Calculated properties

Compound; Case; Theory; Remark; ¹⁷O quadrupole coupling constant (C_Q) [MHz]; ηQ
amorphous In-Ga-Zn oxide (In:Ga:Zn = 1:1:4); "O atom (neighbours Zn at 1.93 Å (which has 4 O), Zn at 1.98 Å (4 O), Zn at 1.99 Å (4 O), In at 2.39 Å (5 O); 2.51 Å from the defect) at interstitial H (charge -1; as H on metal; nearest metals In at 1.8 Å, In at 2.1 Å, Zn at 2.2 Å, Zn at 2.4 Å and Zn at 3.2 Å)"; HSE06 on r2SCAN geometries; "such values missed their lab check; a learned potential made the glass; usually not the lowest form at this charge"; -1.88; 0.32